Relaxed structures from a DFT study of the aqueous cleavage of the Si-N bond of SiF2-NH in the ring SiF2NH(SiH2NH) (a cluster model of silicon nitride) by HF2⁻; 3 further explicit waters

They can include metastable forms and fragments. Learned potentials proposed many of the starting structures.

The reactants' complex (4 F, 11 H, 2 N, 3 O and 2 Si atoms, charge -1, singlet), relaxed in B3LYP-D4 in a continuum of water:
22
pbc="F F F"
F 1.077 -0.419 2.083
Si 0.241 0.831 1.521
F 1.412 1.647 0.769
N -0.687 1.702 2.639
Si -2.165 1.397 1.744
N -1.156 0.506 0.628
F -1.458 -0.995 -1.817
F -0.127 0.275 -3.18
O 2.599 -1.86 -0.749
O -0.042 -2.753 -0.386
O 2.229 0.673 -1.926
H -0.488 2.211 3.493
H -2.814 2.604 1.184
H -3.175 0.59 2.465
H -1.348 -0.007 -0.236
H -0.768 -0.334 -2.537
H 1.68 -2.176 -0.605
H 2.49 -0.975 -1.164
H -0.309 -2.597 0.532
H -0.589 -2.123 -0.915
H 2.033 1.232 -1.157
H 1.365 0.572 -2.388

The products' complex (4 F, 11 H, 2 N, 3 O and 2 Si atoms, charge -1, singlet), relaxed in B3LYP-D4 in a continuum of water:
22
pbc="F F F"
F 0.336 2.834 -0.053
Si 0.456 1.315 -0.821
F -0.612 1.767 -2.053
N 1.779 0.795 0.556
Si 1.127 -0.073 2.002
N 0.407 -1.574 1.667
F 1.783 1.875 -1.732
F 0.669 -0.248 -1.485
O -1.231 -1.826 -2.699
O -2.683 -1.151 -0.409
O -0.818 0.674 0.204
H 2.262 1.651 0.854
H 2.31 -0.382 2.843
H 0.282 0.911 2.703
H 0.939 -2.435 1.767
H 2.504 0.229 0.102
H -0.477 -1.275 -2.412
H -1.871 -1.685 -1.967
H -2.006 -0.451 -0.193
H -1.281 1.379 0.676
H -3.505 -0.666 -0.573
H -0.372 -1.666 1.022

An intermediate (4 F, 11 H, 2 N, 3 O and 2 Si atoms, charge -1, singlet), relaxed in B3LYP-D4 in a continuum of water:
22
pbc="F F F"
F -2.26 -1.758 -1.417
Si -1.164 -1.011 -0.439
F 0.278 -1.798 -0.53
N -1.444 0.417 0.54
Si -1.312 1.579 -0.74
N -0.705 0.274 -1.71
F 3.011 0.334 0.176
F -1.626 -2.053 0.848
O 1.943 0.402 -1.957
O 1.064 0.519 2.122
O 0.251 -2.044 2.972
H 1.786 0.454 1.462
H -0.347 2.678 -0.481
H -2.588 2.188 -1.194
H -0.987 0.149 -2.682
H -1.927 0.447 1.434
H 2.137 1.241 -2.403
H 0.913 0.363 -1.858
H 0.248 0.578 1.579
H -0.44 -2.17 2.295
H 2.54 0.377 -0.76
H 0.629 -1.165 2.743

An intermediate (4 F, 11 H, 2 N, 3 O and 2 Si atoms, charge -1, singlet), relaxed in B3LYP-D4 in a continuum of water:
22
pbc="F F F"
F -0.843 1.42 -2.802
Si -1.323 1.305 -1.248
F -2.029 -0.139 -0.964
N 0.477 0.492 -0.799
Si 0.754 1.783 0.409
N -0.801 2.378 -0.009
F 0.568 -2.014 0.386
F -2.778 2.056 -1.542
O -1.058 -1.214 2.285
O 2.974 -1.279 1.134
O -0.96 -2.862 -1.576
H 1.128 0.469 -1.59
H 1.906 2.636 0.053
H 0.904 1.244 1.776
H -1.329 3.175 0.337
H 0.455 -0.474 -0.405
H -0.605 -0.469 2.705
H -0.432 -1.52 1.577
H 2.83 -0.722 1.913
H 2.064 -1.576 0.868
H -1.541 -2.092 -1.674
H -0.36 -2.596 -0.833

An intermediate (4 F, 11 H, 2 N, 3 O and 2 Si atoms, charge -1, singlet), relaxed in B3LYP-D4 in a continuum of water:
22
pbc="F F F"
F 3.253 -0.211 0.343
Si 2.1 0.545 -0.525
F 3.191 1.176 -1.613
N 1.407 2.052 -0.069
Si 0.248 1.619 1.12
N 0.723 -0.081 0.822
F 1.459 -0.472 -1.629
F -1.449 -1.512 -0.126
O -2.731 -0.728 2.022
O 0.221 -3.172 -1.292
O -1.924 0.347 -1.923
H 1.682 2.959 -0.439
H 0.536 2.038 2.508
H -1.166 1.872 0.78
H 1.12 -0.586 1.619
H -0.042 -0.677 0.435
H -2.261 -1.027 1.2
H -2.968 0.194 1.847
H -0.444 -2.59 -0.841
H 0.897 -2.544 -1.588
H -1.758 -0.353 -1.237
H -2.095 1.151 -1.412
